Crystal	Symmetry	System	Functional	Remark	Result
Ga2S3	I41md	germanium on the gallium site (GeGa), doped with 6.25% germanium	r²SCAN	-	lattice constant a 6.811 Å; lattice constant c 10.61 Å; mean distance from the doped site to its 4 nearest neighbours 2.418 Å; change in volume per atom 0.623 %
Sc2ZrZn	-	(110) film, about 9 Å thick (on the ordered crystal's own axes)	HSE	-	calculated band gap 0.00 eV
Sc6SbSe5	C2/m	(010) surface, 5.8 Å film	HSE	-	density of states within about 0.2 eV of the Fermi level 0.550 states/eV per atom
CrAs2	Cmc21	(110) slab, film 8.8 angstroms in thickness	HSE	-	calculated band gap 0.00 eV
Li5NBr2	Immm	(010) slab, film 12.0 angstroms in thickness	GGA-PBEsol	-	calculated smallest direct gap 1.534 eV
α-Ti	P63/mmc	substitutional rhodium atom (RhTi), substituted fraction x = 1/36	r²SCAN	-	density of states within about 0.4 eV of the Fermi level 1.176 states/eV per atom
Cu8Te3SeS4	P1	-	GGA-PBEsol	-	density 5.973 g/cm³; mean distance to the nearest neighbour 2.294 Å; lattice constant a 5.304 Å; lattice constant b 7.722 Å; lattice constant c 8.768 Å; mean distance from Te to its 4 nearest neighbours 2.549 Å
Ba4SbS2	Cmcm	(010) slab, film 14.6 angstroms in thickness	r²SCAN	-	work function 2.20 eV
rutile VO2	-	-	r²SCAN	-	density of states within about 0.4 eV of the Fermi level 0.448 states/eV per atom; spin polarisation near the Fermi level 99.24 %; largest spin moment on one atom 1.108 μB
HfTi2Al2	P4/mbm	(100) surface, 11.1 Å film	optB88-vdW	doubtful: it includes the strain energy of another functional's geometry	surface energy 2.06 J/m2
Al4Ga2PdLa	P4/mmm	-	rMS-RPBEl	-	volume 19.1 Å³/atom
Al2CuNi3	P4/mmm	(110) slab, film 8.2 angstroms in thickness	r²SCAN+rVV10	-	surface energy 2.03 J/m2
HgIn4SeTe2	P2/m	neutral vacant indium site (VIn) (next to 1 Hg, 2 Se and 3 Te), 32-atom supercell	r²SCAN	-	mean outward shift of the defect site's first shell of neighbours 0.049 Å; largest shift of a host atom 0.217 Å
PdLa2O2	I4/mmm	strontium on the lanthanum site (SrLa), substituted fraction x = 1/10	optB88-vdW	-	calculated gap between filled and empty levels 0.000 eV
rock-salt InP	Fm-3m	Sb substituting for P, 1 in 16	BLYP	doubtful: it includes the strain energy of another functional's geometry	substitution energy 0.23 eV
MoPdP2	P63/mmc	-	mBEEF	-	density of states within about 0.4 eV of the Fermi level 0.304 states/eV per atom